Computed values

TaFe2B (Cmcm, #63) by DFT-r2SCAN => mean atomic volume 11.1 Å3/atom
Ca3NiZn3 (C2/m) by DFT-r2SCAN => ρλ product along the least favorable axis 30.0 ×10⁻¹⁶ Ω m²